{"compound": "tetragonal SrAu2Zn6", "space_group": "P4/mmm", "method": "DFT-r2SCAN", "nearest-neighbour bond length d(Au–Zn) [Å]": 2.62, "minimum Zn–Zn interatomic distance [Å]": 2.67, "nearest-neighbour bond length d(Sr–Au) [Å]": 3.28}
{"compound": "orthorhombic Mg2Zn5Ga4", "space_group": "Immm", "method": "DFT-r2SCAN", "minimum Zn–Zn interatomic distance [Å]": 2.41, "nearest-neighbour bond length d(Zn–Ga) [Å]": 2.54, "nearest-neighbour bond length d(Mg–Zn) [Å]": 2.88}
{"compound": "orthorhombic Mg2PaPuO8", "space_group": "Cmmm", "method": "DFT-r2SCAN", "nearest-neighbour bond length d(Pu–O) [Å]": 1.89, "nearest-neighbour bond length d(Pa–O) [Å]": 2.02, "nearest-neighbour bond length d(Mg–O) [Å]": 2.03}
{"compound": "monoclinic FePt3Al", "space_group": "C2/c", "method": "DFT-r2SCAN", "nearest-neighbour bond length d(Fe–Pt) [Å]": 2.57, "nearest-neighbour bond length d(Pt–Al) [Å]": 2.57}
{"compound": "glaserite-type K3NaMo2O8", "space_group": "P-3m1", "method": "DFT-r2SCAN", "nearest-neighbour bond length d(Mo–O) [Å]": 1.76, "nearest-neighbour bond length d(Na–O) [Å]": 2.37, "nearest-neighbour bond length d(K–O) [Å]": 2.53}
{"compound": "orthorhombic K3AgSe4", "space_group": "Immm", "method": "r2SCAN+rVV10", "minimum Se–Se interatomic distance [Å]": 2.46, "nearest-neighbour bond length d(Ag–Se) [Å]": 2.66, "nearest-neighbour bond length d(K–Se) [Å]": 3.27}
{"compound": "FeNi8Pt2", "space_group": "C2/m", "method": "DFT-r2SCAN", "minimum Ni–Ni interatomic distance [Å]": 2.45, "nearest-neighbour bond length d(Fe–Ni) [Å]": 2.47, "nearest-neighbour bond length d(Ni–Pt) [Å]": 2.51}
{"compound": "monoclinic Pd2Se", "space_group": "C2/c", "method": "DFT-r2SCAN", "nearest-neighbour bond length d(Pd–Se) [Å]": 2.56}
{"compound": "monoclinic KCaZnBr5", "space_group": "C2/c", "method": "r2SCAN+rVV10", "nearest-neighbour bond length d(Zn–Br) [Å]": 2.40, "nearest-neighbour bond length d(Ca–Br) [Å]": 2.77, "nearest-neighbour bond length d(K–Br) [Å]": 3.18}
{"compound": "Fr2FeSe2", "space_group": "Ibam", "method": "r2SCAN+rVV10", "nearest-neighbour bond length d(Fe–Se) [Å]": 2.48, "nearest-neighbour bond length d(Fr–Se) [Å]": 3.58}
{"compound": "tetragonal Ru3RhAl4", "space_group": "P4/mmm", "method": "DFT-r2SCAN", "nearest-neighbour bond length d(Ru–Al) [Å]": 2.56, "nearest-neighbour bond length d(Rh–Al) [Å]": 2.60}
{"compound": "SrZrIr2Al", "space_group": "I-4m2", "method": "DFT-r2SCAN", "minimum Ir–Ir interatomic distance [Å]": 2.61, "nearest-neighbour bond length d(Ir–Al) [Å]": 2.64, "nearest-neighbour bond length d(Zr–Ir) [Å]": 2.64, "nearest-neighbour bond length d(Sr–Ir) [Å]": 3.31}
{"compound": "hexagonal HoPdSn", "space_group": "P-62m", "method": "DFT-r2SCAN", "nearest-neighbour bond length d(Pd–Sn) [Å]": 2.77, "nearest-neighbour bond length d(Ho–Pd) [Å]": 3.01}
{"compound": "monoclinic Cs3Rb2(O2)4", "space_group": "C2/m", "method": "r2SCAN+rVV10", "minimum O–O interatomic distance [Å]": 1.33, "nearest-neighbour bond length d(Rb–O) [Å]": 2.72, "nearest-neighbour bond length d(Cs–O) [Å]": 2.95}
{"compound": "triclinic V2Se3", "space_group": "P1", "method": "DFT-r2SCAN", "nearest-neighbour bond length d(V–Se) [Å]": 2.40}
{"compound": "C6H14N4O2", "space_group": "C2/c", "method": "r2SCAN+rVV10", "nearest-neighbour bond length d(H–N) [Å]": 1.01, "nearest-neighbour bond length d(C–H) [Å]": 1.09, "nearest-neighbour bond length d(C–O) [Å]": 1.26}
{"compound": "tetragonal KLiPa2S5", "space_group": "I4/mcm", "method": "DFT-r2SCAN", "nearest-neighbour bond length d(Li–S) [Å]": 2.37, "nearest-neighbour bond length d(Pa–S) [Å]": 2.71, "nearest-neighbour bond length d(K–S) [Å]": 3.41}
{"compound": "orthorhombic Fe5Co3", "space_group": "Immm", "method": "DFT-r2SCAN", "nearest-neighbour bond length d(Fe–Co) [Å]": 2.45}
{"compound": "NpPN", "space_group": "Cmcm", "method": "DFT-r2SCAN", "nearest-neighbour bond length d(Np–N) [Å]": 2.23, "minimum P–P interatomic distance [Å]": 2.23}
{"compound": "rhombohedral CuNiF2", "space_group": "R-3m", "method": "r2SCAN+U+rVV10", "nearest-neighbour bond length d(Ni–F) [Å]": 1.98, "nearest-neighbour bond length d(Cu–F) [Å]": 2.83}
{"compound": "tetragonal ErTiGe", "space_group": "P4/nmm", "method": "DFT-r2SCAN", "nearest-neighbour bond length d(Ti–Ge) [Å]": 2.75, "nearest-neighbour bond length d(Er–Ge) [Å]": 2.94}
{"compound": "NbNiRhGa", "space_group": "I-4m2", "method": "DFT-r2SCAN", "nearest-neighbour bond length d(Nb–Ni) [Å]": 2.67, "nearest-neighbour bond length d(Nb–Rh) [Å]": 2.67, "nearest-neighbour bond length d(Ni–Ga) [Å]": 2.67}
{"compound": "Sc2TiPt2In3", "space_group": "Amm2", "method": "DFT-r2SCAN", "nearest-neighbour bond length d(Ti–Pt) [Å]": 2.70, "nearest-neighbour bond length d(Sc–Pt) [Å]": 2.78, "nearest-neighbour bond length d(Pt–In) [Å]": 2.86}
{"compound": "tetragonal Y4PdAl3", "space_group": "P4/mmm", "method": "DFT-r2SCAN", "nearest-neighbour bond length d(Y–Pd) [Å]": 3.04, "nearest-neighbour bond length d(Y–Al) [Å]": 3.11}
{"compound": "CaMgSn2Se4", "space_group": "P2/m", "method": "r2SCAN+rVV10", "nearest-neighbour bond length d(Mg–Se) [Å]": 2.83, "nearest-neighbour bond length d(Ca–Se) [Å]": 2.91, "nearest-neighbour bond length d(Sn–Se) [Å]": 2.97}
{"compound": "monoclinic NaCu2F6", "space_group": "C2/m", "method": "DFT-r2SCAN", "nearest-neighbour bond length d(Cu–F) [Å]": 1.89, "nearest-neighbour bond length d(Na–F) [Å]": 2.30}
{"compound": "monoclinic RbKHfS3", "space_group": "C2/c", "method": "r2SCAN+rVV10", "nearest-neighbour bond length d(Hf–S) [Å]": 2.37, "nearest-neighbour bond length d(K–S) [Å]": 2.98, "nearest-neighbour bond length d(Rb–S) [Å]": 3.44}
{"compound": "triclinic FeTi3Sn2(PO4)6", "space_group": "P1", "method": "r2SCAN+U", "nearest-neighbour bond length d(P–O) [Å]": 1.50, "nearest-neighbour bond length d(Ti–O) [Å]": 1.85, "nearest-neighbour bond length d(Fe–O) [Å]": 2.01, "nearest-neighbour bond length d(Sn–O) [Å]": 2.17}
{"compound": "tetragonal CaMg2Ni2", "space_group": "I4/mmm", "method": "DFT-r2SCAN", "minimum Ni–Ni interatomic distance [Å]": 2.24, "nearest-neighbour bond length d(Mg–Ni) [Å]": 2.63, "nearest-neighbour bond length d(Ca–Ni) [Å]": 3.14}
{"compound": "hexagonal K6NbAs4", "space_group": "P6_3mc", "method": "r2SCAN+rVV10", "nearest-neighbour bond length d(Nb–As) [Å]": 2.47, "nearest-neighbour bond length d(K–As) [Å]": 3.32}
{"compound": "orthorhombic Pd3Ge", "space_group": "Cmcm", "method": "DFT-r2SCAN", "nearest-neighbour bond length d(Pd–Ge) [Å]": 2.51}
{"compound": "orthorhombic Sr3In4Bi4", "space_group": "Immm", "method": "r2SCAN+rVV10", "nearest-neighbour bond length d(In–Bi) [Å]": 3.01, "nearest-neighbour bond length d(Sr–Bi) [Å]": 3.52}